1. dissociative ionization of gaseous SiHFBr2 into SiHBr2 + F⁺ + 2 e⁻ by electron impact: B2GP-PLYP-D3(BJ)//ωB97X-D3(BJ) (remark: not checked against measurements) 0 K thermochemical threshold energy 23.80 eV
2. gas-phase dissociative electron attachment e⁻ + triazole → C2H2N3⁻ (SMILES C1=NC=N[N]1) + H, parent molecule: 1,2,4-triazole: r2SCAN-D4//ωB97X-D3(BJ) (remark: not checked against measurements) 0 K thermochemical threshold energy 1.29 eV
3. dissociative ionization of gaseous SiF2Cl2 into SiFCl2 + F⁺ + 2 e⁻ by electron impact: B2GP-PLYP-D3(BJ)//ωB97X-D3(BJ) (remark: not checked against measurements) 0 K thermochemical threshold energy 24.06 eV
4. gas-phase DEA reaction ClCN + e⁻ → CN + Cl⁻, parent molecule: cyanogen chloride: PBE0-D3(BJ)//ωB97X-D3(BJ) (remark: not checked against measurements) 0 K thermochemical threshold energy 1.07 eV
5. the gas-phase dissociative electron attachment e⁻ + TaI2 → TaI + I⁻: PBE0-D3(BJ)//ωB97X-D3(BJ) (remark: not checked against measurements; a ground state's spin is unsure) 0 K thermochemical threshold energy 0.97 eV
6. gas-phase dissociative ionization e⁻ + 1,2,4,5-C6H2F4 → C6H2F3⁺ (SMILES Fc1[c]cc(F)c(F)c1) + F + 2 e⁻, parent molecule: 1,2,4,5-tetrafluorobenzene: B2GP-PLYP-D3(BJ)//ωB97X-D3(BJ) (remark: this method's mean absolute error is over its lab check's limit) 0 K thermochemical threshold energy 14.55 eV
7. gas-phase ion-pair formation e⁻ + SH(NEtMe) → SH⁻ + NEtMe⁺ (rearranged) + e⁻: PBE0-D3(BJ)//ωB97X-D3(BJ) (remark: not checked against measurements) 0 K thermochemical threshold energy 5.50 eV
8. gas-phase ion-pair formation e⁻ + SbMe2(NHMe) → SbMe2⁻ + NHMe⁺ (rearranged) + e⁻: B2GP-PLYP-D3(BJ)//ωB97X-D3(BJ) (remark: not checked against measurements) 0 K thermochemical threshold energy 7.64 eV
9. gas-phase ion-pair formation e⁻ + SnMe(NH2) → SnMe⁺ + NH2⁻ + e⁻: B2GP-PLYP-D3(BJ)//ωB97X-D3(BJ) (remark: not checked against measurements) 0 K thermochemical threshold energy 9.31 eV
10. Cl⁻ formation from gaseous SbCl3(NH3) by electron-induced ion-pair dissociation, leaving SbCl2(NH3)⁺: PBE0-D3(BJ)//ωB97X-D3(BJ) (remark: not checked against measurements) 0 K thermochemical threshold energy 6.43 eV
11. gas-phase electron-impact dissociative ionization e + CF3I → CF2I⁺ + F + 2e: PBE0-D3(BJ)//ωB97X-D3(BJ) 0 K thermochemical threshold energy 13.13 eV
12. the gas-phase ion-pair formation e⁻ + SnOF2 → SnOF⁺ + F⁻ + e⁻: ωB97M-V//ωB97X-D3(BJ) (remark: not checked against measurements; a ground state's spin is unsure) 0 K thermochemical threshold energy 10.48 eV